Compound & Symmetry & Theory & Density [g/cm³] & Mean distance to the nearest neighbour [Å] & Lattice constant a [Å] & Lattice constant b [Å] & Lattice constant c [Å] & Β of the conventional cell [°] \\
\hline
Li$_{4}$TaBiNb$_{2}$O$_{12}$ & #5 & GGA-PBEsol & 5.266 & 1.986 & 5.111 & 9.803 & 10.22 & 101.6 \\